Calculated properties

We ran DFT-r2SCAN on atomic Mo adsorbed on the Mo/Si-terminated surface of (110)-oriented C11b MoSi2 (without surface reconstruction) (remark: not checked against measurements; its lowest form is Mo on Si's site plus Si adatom; uses lower magnetic states in which it wasn't relaxed; this ideal face wouldn't be stable in equilibrium) and found that its Vineyard attempt frequency (along [-110]) is 34 THz and its magnitude of the saddle's imaginary frequency (along [-110]) is 1.8 THz.